Task: estimate the DFT-HSE06 result for the (Nb_Zr + F_i) complex in monoclinic zirconia (charge +1, spin 1/2, about C1 symmetry, nucleus: Zr with 7 O at 2.05 to 2.28 Å, 4.27 Å from the atom with the most spin) (remark: a lower, rearranged state exists).
Answer: ⁹¹Zr quadrupole coupling constant CQ -27.6 MHz, EFG asymmetry (Vxx − Vyy)/Vzz 0.12, atomic spin population (Voronoi partitioning) 0.005 electrons, atomic s spin population ρs (PAW sphere) 0.002 electrons, net p-electron spin within the atom's projector augmented-wave sphere 0.001 electrons and atomic d spin population ρd (PAW sphere) 0.002 electrons